DFT results

Crystal	Space group	System	Functional	Result
hexagonal CeAgSn	P6$_3$mc, no. 186	-	r2SCAN	density 7.84 g/cm^3; energy relative to competing phases -76 meV atom⁻¹; energy of cohesion 4.02 eV per atom; total density of states (TDOS) at E$_F$ 0.04 per eV per atom
Y5Nb2O12	C2/m	-	r2SCAN	site magnetic moment (max.) 0.18 Bohr magnetons; saturation magnetisation μ_0M_s 0.00 T; energy gain of the FM state over the most stable alternative spin configuration -17 meV per magnetic atom
rhombohedral ScPuO$_4$	R$\bar{3}$m, no. 166	-	r2SCAN	enthalpy of formation -3.38 eV per atom
Y2MnOs3	P63/mmc	-	r2SCAN	enthalpy of formation -0.32 eV per atom
wolframite-type ScTaO$_4$	P2/c, no. 13	-	HSE06	theoretical bandgap 5.83 eV
monoclinic Cd$_2$ZnSe$_3$	Cc, no. 9	-	derived from HSE06, and from the study of doping limits (r2SCAN+rVV10, against HSE06's band edges)	width of the Fermi-level window between the doping limits 2.63 eV
CuPt-ordered Ga$_{0.5}$Al$_{0.5}$As	R3m, no. 160	-	an optimally tuned hybrid (PBE-based)	tuned short-range Fock exchange fraction α 30.8 %; Wannier spread Ω of the orbital used for tuning 2.99 Å²
ZnInPSe	R3m	-	HSE06	theoretical E$_g$^dir 1.76 eV
orthorhombic SrAu$_{10}$Zn$_2$(133) slab	Fmmm, no. 69	-	r2SCAN	work function φ 4.51 eV
CaNb2O6	C2/m	-	r2SCAN	theoretical E$_g$^dir 4.18 eV
tetragonal RuAl$_2$	I4/mmm, no. 139	-	r2SCAN	G 139 GPa; modulus of elasticity in tension 333 GPa
rhombohedral Mn$_4$Co$_8$Ga$_3$Ge	R$\bar{3}$m, no. 166	double counting: fixed, kelvin: 600	r2SCAN+DMFT at 600 K with a fixed double counting	minimum of the magnetic-ion character at the VBM and at the CBM (DMFT, 0 if gapless or if the gap is set by a wide band) 0.00 %